Simulation summary

Task: estimate the PBEsol result for an isolated sheet of HfPt3S3Te3Se2.
Answer: mixing enthalpy ΔH_mix with respect to HfPt3S3Se5 and HfPt3S3Te5 in the same 2D structure -3.864 meV atom⁻¹